First-principles data

stannite-type CuZn2InS4 by PBEsol (remark: without LO-TO splitting) => highest optical phonon frequency at Γ 335 cm^-1
ordered ZnTe0.25S0.75 [Pm, no. 6] by r²SCAN+rVV10 => frequency of the lowest Γ-point optical mode (negative values denote imaginary frequencies) 36.23 cm^-1
BaScGeF [P4/nmm, no. 129] by r²SCAN (remark: doubtful) => m_e* 2.37 m₀
ordered Ge0.5Si0.5O2 [Cmmm, no. 65], (001) biaxial strain, ε = -1% by PBEsol => total energy per atom referenced to zero strain 2.548 meV/atom, avg. in-plane stress (+ = tension) -4.684 GPa
chalcopyrite zinc silicon nitride by DD-r²SCANH => calculated energy band gap 5.24 eV
LuPd2Ag [P4/mmm] by PET-OMat-S (machine-learned potential) => G_H 48.48 GPa, Young's modulus (Voigt–Reuss–Hill average) 127.8 GPa, C11 161.2 GPa, C12 86.17 GPa, C13 96.48 GPa, C33 177.0 GPa
PtNi2Ga [P4/mmm, no. 123] by HSE06 => ΔH_f -0.54 eV/atom
TiIrAl5 [P4/mmm] by LDA => electronic DOS in a window of about ±0.2 eV centered on the Fermi energy 0.436 states/eV per atom
ordered Y3Zn1.5Hg0.5In [I4mm, no. 107] by PET-OMat-S (machine-learned potential) => bulk elastic modulus 58 GPa
BClBrI [P2_1/m, no. 11] by LDA => m_e* 1.81 m₀
Y3ZnGa3Ge2 [P-62m, no. 189] by MACE-MPA-0 (machine-learned potential) => frequency of the lowest Γ-point optical mode (negative values denote imaginary frequencies) 69.08 cm^-1
cotunnite-type CaCl2 [Pnma] by r²SCAN => density 2.646 g cm⁻³, ⟨d_NN⟩ 2.822 Å, lattice parameter a 7.225 Å, lattice parameter b 4.413 Å, length of lattice vector c 8.736 Å, average distance between Cl and its 3 nearest neighbours 2.863 Å [measured: CaCl2 (Pnnm): density = 2.15 g/cm³ (given as specific gravity)]
chalcopyrite copper indium sulfide [I-42d, no. 122], (100) biaxial strain, ε = -1% by HSE06 => calculated energy band gap 1.30 eV [measured: unstrained CuInS2 (chalcopyrite, I-42d): band gap = 1.55 eV]
InAl3P3As [P3m1], on the lattice of GaAl3P3As by PBEsol (remark: without LO-TO splitting) => highest optical phonon frequency at Γ 478 cm^-1
ReVB2 [Amm2, no. 38] by r²SCAN+rVV10 => electronic DOS in a window of about ±0.2 eV centered on the Fermi energy 0.461 states/eV per atom, mean Fermi velocity ⟨v_F⟩ 5.029 10⁵ m/s
Sr2PdCuP2 [P-6m2, no. 187] by PBEsol => density 5.419 g cm⁻³, ⟨d_NN⟩ 2.634 Å, lattice parameter a 4.077 Å, length of lattice vector c 8.666 Å, mean bond length between the Sr site and its 12 nearest neighbours 3.199 Å
Ni2AuGa [P4/mmm, no. 123] by HSE06 => C13 150.6 GPa, C33 238.5 GPa, C44 107.4 GPa, polycrystalline Poisson's ratio ν (Hill average) 0.314, longitudinal acoustic velocity (polycrystalline average) 4.751 km s⁻¹, polycrystalline transverse sound velocity 2.476 km s⁻¹
Si5C [Imm2, no. 44] by PBEsol => electronic DOS in a window of about ±0.4 eV centered on the Fermi energy 0.098 states/eV per atom
CsRbSiH6 [F-43m, no. 216] by PBEsol => orientationally averaged effective hole mass (harmonic average) 1.521 m₀, G_H 9.71 GPa, Young's modulus (Voigt–Reuss–Hill average) 24.82 GPa, highest Γ-point phonon frequency of the simulation cell 1744 cm^-1, energy of mixing ΔE_mix (reference states: Cs2SiH6 and Rb2SiH6, both in space group Fm-3m) 4.020 meV/atom, polycrystalline Poisson's ratio ν (Hill average) 0.278
TaWNb2P4 [Fmm2, no. 42] by HSE06 => electronic DOS in a window of about ±0.2 eV centered on the Fermi energy 0.254 states/eV per atom
VFeF6 [R-3], -2% biaxial strain in the (0001) plane by optB88-vdW => electronic DOS in a window of about ±0.2 eV centered on the Fermi energy 0.653 states/eV per atom, spin polarization P close to the Fermi level -100 %, highest spin magnetic moment among all atomic sites 3.857 μ_B
ordered BeZnTe1.5S0.5 [Pm, no. 6] by r²SCAN => average volume per atom 23.1 Å³ per atom
Ca2La4Mn2ON [I4/mmm, no. 139] by PBEsol+SOC => magnetic moment 0.72 μB/atom
ordered Mg0.25Hg0.5Zn0.25Se [R3m, no. 160], +2.4% [0001] uniaxial strain by SevenNet-0 (machine-learned potential) => total energy per atom referenced to zero strain 2.811 meV/atom, stress along the uniaxial loading direction (positive for tension) 1.365 GPa
AgSrCO3F [P-6m2, no. 187] by SevenNet-l3i5 (machine-learned potential) => average volume per atom 15.7 Å³ per atom
Mg2CdZn2O5 [I-4m2] by r²SCAN+D3(BJ) => mean high-frequency relative permittivity 3.825, isotropically averaged refractive index n(λ → ∞) 1.956
Gd6TeO12 [R-3] by HSE06 => frequency of the lowest Γ-point optical mode (negative values denote imaginary frequencies) 87.41 cm^-1
Re3Si4 [I4/mmm] by AM05 => electronic DOS in a window of about ±0.2 eV centered on the Fermi energy 0.397 states/eV per atom
Ir2NiAu2 [R-3m, no. 166], constrained to the Ir2Cu2Ni lattice by r²SCAN+rVV10 => electronic DOS in a window of about ±0.2 eV centered on the Fermi energy 0.778 states/eV per atom
hexagonal iron germanide [P6/mmm, no. 191], -3.6% [1-100] uniaxial strain by PBEsol => frequency of the lowest Γ-point optical mode (negative values denote imaginary frequencies) 127.6 cm^-1
Cd2ZnSeTe2 [Cm] by PET-MAD-S 1.6 (machine-learned potential) => bulk elastic modulus 44 GPa
BeMg2CdTe4 [P-42m] by PBEsol => average volume per atom 30.4 Å³ per atom